Computed values

compound	symmetry	case	functional	result
NiCuSb₂	No. 164	+2% biaxial strain in the (11-20) plane, other dimensions held	CHGNet 0.3.0 (machine-learned potential)	energy relative to the unstrained cell 8.549 meV/atom; mean in-plane stress, positive in tension 3.392 GPa
ordered ZrWAl₀.₇₅Ga₀.₂₅	No. 38	-	PBEsol	volume 17.8 Å³ per atom